Computed values

Compound; Space group; System; Functional; Remark; Formation energy [eV]
Pd5Al3; P6_3/mcm, No. 193; neutral interstitial xenon atom, Al-rich limit, 32-atom supercell; rSCAN; doubtful: it includes the strain energy of another functional's geometry; 6.90
MgScPd4Ga2; R-3m, No. 166; neutral scandium-on-palladium antisite (next to 4 Ga, 3 Mg and 1 Sc), supercell size: 32 atoms, reference: pure elements; r²SCAN+D3(BJ)-ATM; doubtful; 0.96
GaAlPSb; P2/m, No. 10; neutral gallium monovacancy, supercell size: 32 atoms, reference: pure elements; MACE-MPA-0 (machine-learned potential); -; 0.83
Ti4GeC2P; P-6m2, No. 187; neutral interstitial carbon, supercell size: 32 atoms, reference: pure elements; vdW-DF3-opt2; doubtful: it includes the strain energy of another functional's geometry; 1.98
ordered Sn0.25Si0.25Ge0.5; Amm2, No. 38; neutral interstitial hydrogen atom, supercell size: 32 atoms, reference: pure elements; DFT-HSE06; doubtful: it includes the strain energy of another functional's geometry; 1.59
sodium orthotitanate; P-1, No. 2; neutral interstitial oxygen, supercell size: 36 atoms, reference: pure elements; MACE-MPA-0 (machine-learned potential); -; 0.04
Pb7SSe4Te2; I4mm, No. 107; neutral lead monovacancy (site 3 of 7), supercell size: 28 atoms, reference: pure elements; SevenNet-0 (machine-learned potential); -; 1.29
β-trilithium hexafluorovanadate; -; neutral lithium monovacancy (site 5 of 5), supercell size: 60 atoms, reference: pure elements; r²SCAN+rVV10; -; 3.73
Ru2CoPtAl4; Cmmm, No. 65; neutral ruthenium monovacancy, supercell size: 32 atoms, reference: pure elements; DFT-r2SCAN; -; 2.13
ordered Si0.5Ge0.3Sn0.2; Imm2, No. 44; neutral silicon-on-germanium antisite (site 3 of 3), supercell size: 30 atoms, reference: pure elements; DFT (LDA); doubtful: it includes the strain energy of another functional's geometry; 0.08
Hf2TaS2Se4; P3m1, No. 156; neutral selenium-on-sulfur antisite (next to 3 Ta), supercell size: 36 atoms, reference: pure elements; vdW-DF; doubtful: it includes the strain energy of another functional's geometry; 0.65
RuSbP; Pmn2_1, No. 31; neutral ruthenium monovacancy, supercell size: 24 atoms, reference: pure elements; r²SCAN+rVV10; -; 3.54
Ta2W2S7Te; P1, No. 1; neutral tungsten monovacancy (6-fold site), supercell size: 24 atoms, reference: pure elements; rVV10; doubtful: it relaxed to a cell whose proportions differ from the given one's by over 8%; 4.14
cadmium monoxide; I4/m, No. 87; neutral cadmium monovacancy, Cd-rich limit, 24-atom supercell; DFT-PBEsol; -; 4.59
BaCuSnSb; P21/m; neutral Ba vacancy, 32-atom cell, from the pure elements; PET-OMat-S (machine-learned potential); -; 3.02
Fe4Pt4Ni5; P-1, No. 2; neutral platinum-on-iron antisite, supercell size: 26 atoms, reference: pure elements; DFT-r2SCAN; -; 0.38